Simulation summary

The reaction Hf(NMe2)4 → HfC8H24N4(H)* (in which the surface's O-H bond parts, with what it took from the surface in brackets; Hf(NMe2)4 = tetrakis(dimethylamido)hafnium) at a full inhibitor layer of isopropanol (bound by iPrOH + OH* → C3H7O* + H2O; 5.0 per nm²) on amorphous HfO2 film surface with an areal OH density of 6.7/nm² (A = 1.19 nm² per cell) was studied in r²SCAN+rVV10 (remark: one patch of a glass that a learned potential made), where its Bader net atomic charge of the reacting O at the saddle point equals -1.31 e, its Bader net atomic charge of the reacting H at the saddle point equals 0.56 e and its Bader net atomic charge of the reacting N at the saddle point equals -1.21 e.